{"formula": "amorphous InZnO_x (In/Zn = 1/1)", "case": "In atom (bonded to 5 O; to 6 O without the defect; 2.03 Å from the defect) at an O vacancy (charge 0; the missing O was bonded to 3 In and 1 Zn; nearest metals Zn at 1.6 Å, In at 2.0 Å, In at 2.0 Å, In at 2.9 Å and In at 3.1 Å)", "xc": "r²SCAN", "remark": "such values missed their lab check, which had only other elements; a learned potential made the glass; the sign means little, as η is near 1", "¹¹⁵In NQCC (C_Q) [MHz]": -120, "quadrupolar asymmetry parameter η_Q": 0.94}
{"formula": "reaction Si2H6* + I* → SiH3SiH2* + HI* on Mo(110) precovered with 5.3 I per nm²", "case": "simulation cell of 1.12 nm² in the surface plane", "xc": "rev-vdW-DF2", "remark": "not checked against measurements; an adsorbed state may be short-lived; only a state on top of the layer, and a chemisorbed one may have been missed; it may split as it lands; the layer rearranges into a higher form than its reference, and a lower one may exist; an adsorbate has partly split", "Δ_rE for separately adsorbed species [eV]": -0.36}
{"formula": "2H-aluminum nitride", "case": "Os substituting for Al, overall spin moment 3 μB when the defect charge is -2, 2 μB when it is -3", "xc": "HSE", "ΔQ (-2/-3) [amu^½ Å]": 3.62, "largest atomic displacement between the -2 and -3 charge states [Å]": 0.24}
{"formula": "the aqueous cleavage of the Si-H bond of SiH(CH3)2-H (a cluster model of hydrogen-rich SiC or SiCO) by HF", "case": "3 further explicit waters, etchant at 1 mol/L, direct path with no adduct", "xc": "DLPNO-CCSD(T)/CBS//B3LYP-D4 plus ωB97M-V/SMD solvation", "remark": "this method missed its lab check", "ΔG(separated reactants → reactant complex) at 25 °C [kJ/mol]": 33.2, "transition-state Gibbs energy with respect to the separated reactants at 25 °C (Si-F bond forming, Si-H bond breaking, 4 hydrogen transfers) [kJ/mol]": 120.7, "Gibbs free energy change from the separated reactants to the product complex at 25 °C [kJ/mol]": -67.2}